We ran r2SCAN on YCo2Ga3 (space group P6/mmm, #191) and found that its largest spin magnetic moment in an atom-centered sphere is 1.23 μ_B.
We ran r2SCAN+U on CaV2O5 (space group Cmcm, #63) and found that its energy above hull (E_hull) is 67 meV atom⁻¹ and its density ρ is 3.20 g/cc.
We ran r2SCAN+rVV10 on Li2SrI4 (space group C2/m, #12) and found that its DOS effective mass m_d* of the conduction band is 0.87 m0, its conduction band effective density of states N_c at room temperature is 2e+19 cm^-3, its gap to the next-higher conduction band is 0.54 eV, its hole effective mass m_h* is 1.4 m0, its hole DOS mass m_dh is 1.6 m0 and its 300 K effective density of valence-band states N_V is 5.2e+19 cm^-3.
When TaMn2Ni9 (space group P4/mmm) is calculated with r2SCAN, the formation enthalpy is -0.24 eV/atom.
When Pt12In3Al (space group P4/mmm, #123) is calculated with r2SCAN, the N(E_F) is 0.76 per eV per atom.
We ran HSE06 on UC10O2N2H10Cl4 (space group P-1, #2) and found that its theoretical energy gap is 3.50 eV.
When Tl6Br3ClF2 (space group C2/m, #12) is calculated with r2SCAN+rVV10, the m_e* along b is 0.31 m0, the electron mass 12° off the [10−1] direction is 0.32 m0 and the electron mass 13° off the [101] direction is 0.41 m0.
When Sr2MnNbO6 (space group C2/m, #12) is calculated with r2SCAN+U shifted to the HSE06 gap, the refractive index at 589 nm for light polarized nearly perpendicular to the ab plane is 2.11, the index of refraction at 9° to the a-axis for a wavelength of 589 nm is 2.24 and the refractive index n along [010] at λ = 589 nm is 2.26.
We ran r2SCAN+U on La2CuFeO6 (space group C2/m, #12) and found that its average electron effective mass is 1.20 m0.
When Y3ScZn2 (space group Pmc21, #26) is calculated with r2SCAN, the volume-normalized absorption cross section of a small nanosphere in water (400–700 nm) is 18 μm²/μm³ and the volume-normalized absorption cross section of a small nanosphere in water (700–1350 nm) is 5.1 μm²/μm³.
We ran r2SCAN shifted to the HSE06 gap on layered LiRhO2 (space group R-3m, #166) and found that its refractive index perpendicular to the c axis at 589 nm is 2.60 and its index of refraction along c at a wavelength of 589 nm is 2.28.
When PtAu6Zn10 (space group P-31m, #162) is calculated with r2SCAN, the CIELAB lightness is 88, the a* is 0.00, the colour coordinate b* is 4 and the colour coordinate C* (CIELAB) is 4.
When SrIr3P2 (space group C2/m, #12) is calculated with r2SCAN, the formation enthalpy is -0.73 eV/atom.
When Sr2BeP2 (space group Cmc21) is calculated with r2SCAN, the bulk modulus B_0 is 48 GPa.
When Bi2CoSbO8 (space group Cmmm) is calculated with HSE06, the maximum absolute local magnetic moment on Co (atomic-sphere integration) is 2.60 μ_B.
We ran r2SCAN on VFe4Ni3 (space group Immm, #71) and found that its EFG tensor eigenvalue V_zz for V is 0.07 ×10²¹ V/m², its EFG asymmetry parameter η at the V site is 0.37, its magnitude of the V quadrupole coupling constant is 0.094 MHz and its highest pure quadrupole resonance frequency of vanadium is 0.020 MHz.